First-principles data

Task: estimate the DFT (r2SCAN) result for amorphous In₂O₃ with one O atom replaced by F (remark: a learned potential made the glass; not checked against measurements; the sites that gave a value needn't be typical).
Answer: site-to-site standard deviation of the oxygen vacancy filling energy (from ½F₂, charge 0 → +1, E_F at the conduction band minimum) 0.29 eV